Calculated properties

Li$_{4}$ZnNpO$_{6}$ (lithium zinc neptunium oxide) [C2, #5] | r²SCAN | Np local moment 1.00 μB